r²SCAN predicts that the (Hᵢ–Si(B)) defect complex in cubic BAs (charge 0, C3v symmetry, local vibrational mode: the highest of 4, mainly a stretch of Si-H) (remark: the neighbours' giving way would lower it by roughly 2%) has an anharmonic fundamental frequency in the independent-mode approximation of 1844 1/cm, a first-overtone band position including anharmonicity of 3624 1/cm, an anharmonically corrected fundamental band position after H-to-D exchange of 1333 1/cm, a hydrogen-to-deuterium ratio of anharmonic vibrational wavenumbers of 1.384 and a relative anharmonic shift from the harmonic wavenumber of -3.5 %.

PBE0-D3(BJ)//ωB97X-D3(BJ) predicts that the ligand-exchange pathway from MoO₂Cl₂ + In(CH₃)₃ to MoO₂(CH₃)Cl + In(CH₃)₂Cl in the gas phase (remark: not checked against measurements) has a heat of reaction ΔH at 298 K of -43.4 kJ/mol.

HSE predicts that W on Ga's site with added H near the interface of amorphous Al2O3 on β-Ga2O3(-201) (0.3 Å into the β-Ga2O3 from interface 1) (remark: one site in one model; not checked against measurements) has an ε(+1/0) − E_VBM(β-Ga₂O₃) of 3.84 eV.

harmonic transition-state theory on rev-vdW-DF2 predicts that the formation of Ni(CH₂CHCH₂)(CH₂CHCH)* and H* from Ni(CH₂CHCH₂)₂* on the Al/Ni-terminated NiAl(110) slab at an initial coverage of 22.4 Ni* per nm² (0.94 nm² cell) (remark: this method missed its lab check on clean surfaces' barriers; the surface itself rearranges; the layer rearranges into a higher form than its reference, and a lower one may exist; an adsorbed state may be short-lived; may be too fast, as any rise to the separated fragments isn't counted) has a log10 of the forward rate coefficient in s⁻¹ at 200 °C of 3.3, a log10 of the forward rate coefficient in s⁻¹ at 300 °C of 4.8 and a log10 of the forward rate coefficient in s⁻¹ at 400 °C of 5.9.

HSE06 on r2SCAN geometries predicts that an O atom (bonded to 1 In and 3 Zn; 3.21 Å from the defect) at interstitial H (charge -1; as a hydroxyl; nearest metals Zn at 2.7 Å, In at 2.7 Å, Zn at 2.8 Å, Zn at 3.1 Å and Zn at 3.1 Å) in amorphous In-Zn-O with In:Zn = 1:2 (remark: such values missed their lab check; a learned potential made the glass; it may ionize in a larger cell; metals trap two of the electrons, and in HSE06 such forms are almost never as stable as charge +1; includes a lasting rearrangement of the glass) has a ¹⁷O quadrupole coupling constant (C_Q) of -1.65 MHz.

r2SCAN+rVV10 gives the reaction O-SiH(NMe2)2* + OH → O-SiH(NMe2)(OH)* + NMe2 (ligand's substitution by a radical; following O-H* + SiH(NMe2)3 → O-SiH(NMe2)2* + HNMe2; the grafted Si is bonded to one O of the surface) on α-cristobalite SiO2(101) with 4.9 single silanols per nm² (1.63 nm² cell) (remark: charges from the smooth valence density) an effective Bader charge at the TS geometry of the Si atom taking part in the reaction of 3.03 e, an effective Bader charge at the TS geometry of the N atom taking part in the reaction of -0.94 e and an effective Bader charge at the TS geometry of the O atom taking part in the reaction of -1.45 e.

optB86b-vdW on r2SCAN geometries predicts that diffusion of interstitial Ga in hexagonal TaSi₂ (#180) (remark: not checked against measurements) has a migration barrier E_m (∥ [001]) of 0.62 eV, a migration energy for three-dimensional diffusion of 0.66 eV, a dissolution energy of Ga at the rate-limiting saddle point (reference: bulk gallium) of 4.89 eV, an energy cost of the true interstitial over the most stable form, where it replaces a host atom on its site of 0.17 eV and a diffusion barrier between interstitial sites, excluding paths that rest on a host atom's site of 1.48 eV.

transition-state theory on rev-vdW-DF2//r2SCAN+rVV10 gives the etch step HF(g) → F (on 1 Zn) + H (on 1 S), with the surface's Zn-S parted (HF splitting its H-F bond, starting over Zn and S) on clean zincblende ZnS(110) (1.22 nm² cell) (remark: not checked against measurements) a log10 of the rate per vacant site in s⁻¹ for barrier crossing from the gas phase, 1 Torr and 25 °C of -1.7, a log10 of the rate per vacant site in s⁻¹ for barrier crossing from the gas phase, 1 Torr and 250 °C of 0.2, a log10 of the rate per vacant site in s⁻¹ for barrier crossing from the gas phase, 1 Torr and 600 °C of 1.3, a base-10 logarithm of the forward rate constant in s⁻¹ at 25 °C, with the adsorbed state as the initial state of -0.2, a base-10 logarithm of the forward rate constant in s⁻¹ at 250 °C, with the adsorbed state as the initial state of 5.3 and a base-10 logarithm of the forward rate constant in s⁻¹ at 600 °C, with the adsorbed state as the initial state of 8.2.